Task: estimate the DFT-HSE06 result for V_O near the orthorhombic Hf0.5Zr0.5O2(100)/amorphous SiO2 interface (1.8 Å into the amorphous SiO2 from interface 1, total charge 0, reaction: Si-Si + a free H atom → Si• + H-Si, or a bridge of H) (remark: one path at one site in one model; an end point may not be fully relaxed; may include a change elsewhere in the stack; not checked against measurements).
Answer: energy of the initial state relative to the neutral site alone and a free H atom 0.08 eV and energy of the transition state relative to the neutral site alone and a free H atom 0.14 eV

Task: estimate the DFT-HSE06 result for an O vacancy near the interface of Si4O5N2 on Si(001) (4.7 Å into the amorphous Si4O5N2 from interface 1, total charge 0, reaction: among the atoms of Si-Si + a free H atom, a step that forms Si-H) (remark: one path at one site in one model; the start was held apart, and is no minimum; not checked against measurements).
Answer: energy of the initial state relative to the neutral site alone and a free H atom 0.06 eV

Task: estimate the DFT-HSE06 result for an O vacancy near the interface of monoclinic-phase HfO2(001) on an amorphous SiO2 layer (2.2 Å into the amorphous SiO2 from interface 1, total charge 0, reaction: among the atoms of Si-Si + a free H atom, a step that breaks Si-Si and Si-O and forms Si-H) (remark: one path at one site in one model; not checked against measurements).
Answer: energy of the initial state relative to the neutral site alone and a free H atom 0.02 eV and energy of the final state relative to the neutral site alone and a free H atom -1.17 eV